1. monoclinic C₁₄H₁₀N₄ [P2₁/c, no. 14]: r²SCAN+rVV10 average net Bader charge per C atom 0.29 e, average net Bader charge per H atom 0.12 e, average net Bader charge per N atom -1.32 e
2. orthorhombic Hg₂PO₃F [Ibam, no. 72]: r²SCAN density-of-states mass of conduction electrons 0.41 m₀, conduction band effective density of states Nc at 300 K 6.5e+18 per cm³, gap to the next-higher conduction band 1.09 eV, valence-band hole effective mass 0.61 m₀, valence-band density-of-states effective mass 0.65 m₀, effective valence band density of states (300 K) 1.3e+19 per cm³
3. hexagonal intermetallic DyPdZn [P6̄2m, no. 189]: r²SCAN absorption cross section per unit volume of a small sphere in water from 400 to 700 nm 22 μm²/μm³, absorption cross section per unit volume of a small sphere in water from 700 to 1350 nm 5.2 μm²/μm³
4. FeCo6Zn [P-6m2]: r²SCAN plasma energy ħω_p 5.31 eV, Fermi velocity vF (rms) 3.73 ×10⁵ m/s, ρ0 × λ 9.88 ×10⁻¹⁶ Ω m², lowest plasma frequency ωp 5.10 eV, maximum plasma frequency 5.70 eV, resistivity–mean free path product along the best axis 8.47 ×10⁻¹⁶ Ω m²